Simulation summary

* infinite-layer CaCuO2: r2SCAN+U (remark: without scattering by spins) κ_L along a at 300 K (BTE, r2SCAN+U) 11.28 W/(m K), b-axis κ_L at 300 K from the phonon BTE with r2SCAN+U 11.28 W/(m K), r²SCAN+U Boltzmann transport lattice thermal conductivity κ_lat along [001] at 300 K 7.61 W/(m K), lattice thermal conductivity along the most conductive direction at 300 K (BTE, r2SCAN+U) 11.28 W/(m K), κ_l,avg (300 K, isotopically pure, BTE, r²SCAN+U) 10.20 W/(m K)
* Y4GeTe3 (#65): r2SCAN meta-GGA bulk modulus 64 GPa
* Er3ScS6 (P21/m): Boltzmann equation in r2SCAN+rVV10 fractional contribution of intermode tunnelling to κ_ph at T = 300 K from the phonon Boltzmann equation in r2SCAN 6.31 %, anisotropy factor κ_lat(max)/κ_lat(min) at T = 300 K from the BTE with the r2SCAN meta-GGA 1.75, r2SCAN BTE phonon thermal conductivity κ_ph in the direction of poorest heat conduction at 300 K 2.75 W/(m K), average phonon linewidth-to-frequency ratio at 300 K from the Boltzmann transport equation with r2SCAN 1.56 %, average lattice thermal conductivity at 300 K (r2SCAN+rVV10) 3.49 W/(m K)
* Pd4Au3 intermetallic (#12): r2SCAN meta-GGA square root of the Fermi-surface average of v_F² 3.42 10⁵ m/s, ω_p,a 4.61 eV, ω_p (E ∥ b) 5.00 eV, ħω_p,c 4.52 eV
* Fe3Ni13 intermetallic (#229), (211) surface: r2SCAN meta-GGA surface energy σ 2.58 J m⁻²
* TlSn2Te3 (thallium tin telluride) (#164), spin-orbit: if heavy: Ziman's formula (on r2SCAN's electron-phonon coupling, with PBEsol's spin-orbit correction) r2SCAN phonon-limited temperature coefficient of resistivity α at 300 K with any correction for spin-orbit coupling 0.338 % per K
* SrSb (strontium antimonide) (#189): QSGW minimum direct band gap (QSGW) 1.77 eV
* Ba2ZnGe2O7 (#113): r2SCAN+U theoretical density 5.09 g/cm³, energy relative to the most stable decomposition products -22 meV atom⁻¹
* Li2BaI4 (Cccm): HSE06 hybrid DFT theoretical band gap 4.76 eV
* BaNd2ZnS5 (barium neodymium zinc sulfide) (#140), (101) surface: r2SCAN meta-GGA surface energy σ 0.70 J m⁻²
* LiSrSb (lithium strontium antimonide) (#62): r2SCAN+rVV10 theoretical density 4.41 g/cm³, energy relative to the most stable decomposition products -86 meV atom⁻¹, cohesive energy 3.26 eV atom⁻¹
* alpha-Hg2MoO4: r2SCAN+D4 average volume per atom 16.2 Å^3/atom
* ZrGeO4 (103) (#88): r2SCAN+rVV10 surface energy σ 1.78 J m⁻²
* CaCuMg30O32 (P4/mmm): r2SCAN+U net magnetization 0.00 Bohr magnetons per atom
* ZrPtSn intermetallic (#216): HSEsol, of the electrons alone, at long wavelengths linear birefringence 0.000, optical index n 3.805
* CdIn5O8 (F-43m): DFT (PBEsol) room-temperature resistivity 33.5 uOhm cm
* ThB2C (P6/mmm), no spin: r2SCAN meta-GGA average volume per atom 12.5 Å^3/atom
* LiCu5I6 (lithium copper iodide) (#5): r2SCAN+rVV10 net magnetization 0.00 Bohr magnetons per atom
* Th7Te12 (P-6), (11-20) surface: r2SCAN+rVV10 surface energy σ 0.71 J m⁻²
* MgSb4O9 (P2/c): r2SCAN meta-GGA r2SCAN full-QHA average linear CTE at 300 K 6.1 ×10⁻⁶ K⁻¹, percentage of the positive CTE contribution offset by negative-Grüneisen modes at 300 K (r2SCAN) 6 %, lowest linear thermal expansion coefficient in any direction at 300 K (r2SCAN) -3.1 ×10⁻⁶ K⁻¹, r2SCAN linear thermal expansion coefficient (LTEC) along the direction of maximum expansion at 300 K 12.5 ×10⁻⁶ K⁻¹
* RbY3Te4 (P63/mmc): r2SCAN+rVV10 bulk modulus 44 GPa
* Zn2SnGeSb4 (#82): r2SCAN meta-GGA max. principal κ_L (300 K, BTE, r2SCAN) 12.86 W/(m K)
* Y2In2Se5 (yttrium indium selenide) (#156), (11-20) surface: r2SCAN+rVV10 surface energy σ 0.64 J m⁻²
* W2Fe3P (tungsten iron phosphide) (#194): DFT (PBEsol) formation energy per atom -0.30 eV atom⁻¹